DFT results

| Compound | Space group | System | Method | Remark | Formation enthalpy [eV atom⁻¹] |
|---|---|---|---|---|---|
| Ir₂Ni₄In₂C | P4/mmm | - | r²SCAN | - | -0.1 |
| Co₄PtAl₃ | P4mm | - | WC | doubtful: it includes the strain energy of another functional's geometry | -0.3 |
| Pb₃SnSe₂Te₂ | P4/mmm | - | PBEsol | - | -0.4 |
| Al₃In₃Sb₄As₂ | P3m1 | - | LDA | doubtful: it includes the strain energy of another functional's geometry | -0.1 |
| Nb₃Co₃Pt₂ | Pmm2 | - | r²SCAN | doubtful | -0.2 |
| Pd3Sn | Fm-3m | - | LDA | - | -0.5 |
| Co₃N | P6₃22 | spins ferromagnetic | r²SCAN | doubtful | 0.1 |
| Al3As2Se | P-3m1 | - | r²SCAN | - | -0.4 |
| Au₅Zn₄Ge | P4/mmm | - | r²SCAN | - | -0.1 |
| SrFeRhAs₂ | F222 | F222 order | r2SCAN-L | doubtful: it includes the strain energy of another functional's geometry | -0.7 |
| CdBe2HgTe4 | I-42m | - | PBEsol | - | -0.3 |
| AuIn₄ | I4₁/a | - | MACE-MPA-0 (machine-learned potential) | - | -0.1 |
| Pd₂CuAuZn | Cmcm | - | PBEsol | - | -0.3 |
| TaS₃ | Cmcm | - | r2SCAN+D3(BJ) | - | -1.0 |
| AuCN | P6mm | - | r2SCAN+D3(BJ) | - | 0.3 |
| Bi₄SnSe₄ | C2/m | - | r²SCAN | - | -0.2 |